r²SCAN+rVV10 predicts that CsLaTi<sub>2</sub>O<sub>6</sub> [Pm-3m] has a formation enthalpy of -3.26 eV atom⁻¹.
r²SCAN+rVV10 predicts that Y<sub>3</sub>Ge<sub>5</sub>Br [Cmcm] has a formation enthalpy of -0.88 eV atom⁻¹.
r2SCAN predicts that Re<sub>25</sub>Cd<sub>4</sub> [I-43m] (spin-unpolarized) has a formation enthalpy of 0.14 eV atom⁻¹.
BEEF-vdW gives Ca<sub>3</sub>Pd<sub>15</sub>Bi<sub>2</sub> [P6<sub>3</sub>/mmc] a formation enthalpy of -0.44 eV atom⁻¹.
r²SCAN+rVV10 gives Na2Pd5AlI2Br2 [I4/mmm] a formation enthalpy of -0.86 eV atom⁻¹.
r2SCAN predicts that RbLaThTiO6 [P4/nmm] has a formation enthalpy of -3.49 eV atom⁻¹.
r2SCAN predicts that HgTa4S8 [P63/mmc] has a formation enthalpy of -1.08 eV atom⁻¹.
r2SCAN predicts that VCoGe [Pnma] has a formation enthalpy of -0.28 eV atom⁻¹.